First-principles data

compound  system  functional  remark  valence band maximum below the vacuum level [eV]
zirconium nitride iodide (ZrNI)  nanosheet  hybrid DFT (HSE06)  -  6.41
BiSb<sub>3</sub>SeTe<sub>5</sub>  nanosheet, in-plane uniaxial ε = +2%, ⊥ shortest lattice translation  DFT (PBEsol)  doubtful  5.00
ordered SnSe<sub>0.75</sub>Te<sub>0.25</sub>  nanosheet  DFT (r2SCAN)  -  4.57
ScGeBiTe<sub>4</sub>  nanosheet, strained +0.75% along both in-plane axes  DFT (r2SCAN)  doubtful  6.05
USbAsO<sub>6</sub>  nanosheet, strained +2% along both in-plane axes  MGGAC  doubtful  7.03
GeBiSbTe4  ultrathin sheet, +1.2% biaxial strain in its plane  HSEsol  doubtful  5.60
SnInBiTe<sub>4</sub>  nanosheet, uniaxial strain of +1% parallel to the shortest primitive vector  HSEsol  doubtful  5.03
ordered SnSe<sub>0.5</sub>Te<sub>0.5</sub>  nanosheet  DFT-LDA  -  4.13
SnMgSSe  nanosheet, strained +2.25% along both in-plane axes  hybrid DFT (HSE06)  doubtful  6.20
ZrS2  sheet, on the lattice of SnS2  DFT (PBEsol)  -  6.40
AsSbSeTe<sub>2</sub>  nanosheet  DFT (r2SCAN)  doubtful  5.64
W<sub>3</sub>MoS<sub>7</sub>Se  nanosheet  WC  doubtful  5.62
B<sub>2</sub>NSb  nanosheet, strained +1.5% along both in-plane axes  DFT (PBEsol)  -  4.56
SnGeS4  sheet  hybrid DFT (HSE06)  -  7.15
titanium disulfide (TiS<sub>2</sub>)  nanosheet, constrained to the HfS<sub>2</sub> lattice  DFT-LDA  -  6.36
ordered GeSe<sub>0.5</sub>Te<sub>0.5</sub>  nanosheet, strained +0.75% along both in-plane axes  hybrid DFT (HSE06)  -  4.71
PbFBr  nanosheet, constrained to the PbFI lattice  DFT (PBEsol)  -  7.09
Bi<sub>2</sub>O<sub>2</sub>ClBr  nanosheet, strained -1% along both in-plane axes  DFT-LDA  -  7.57
SnHfS2Se2  sheet  HSEsol  -  6.33
ordered AlSe<sub>0.5</sub>S<sub>0.5</sub>  nanosheet, constrained to the Ga<sub>2</sub>SeS lattice  HSE06@PBE  doubtful  6.38
InB<sub>3</sub>N<sub>2</sub>P<sub>2</sub>  nanosheet  DFT (PBEsol)  doubtful  4.80
ordered In<sub>0.75</sub>Ga<sub>0.25</sub>Te  nanosheet, uniaxial strain of +1.5% parallel to the shortest primitive vector  HSE06@PBE  -  5.69
Pt<sub>3</sub>S<sub>2</sub>Te<sub>2</sub>Se<sub>2</sub>  nanosheet  PBE0@PBE  -  5.82
ScSb<sub>3</sub>Se<sub>4</sub>Te<sub>2</sub>  nanosheet, in-plane uniaxial ε = +3%, ⊥ shortest lattice translation  hybrid DFT (HSE06)  doubtful  6.02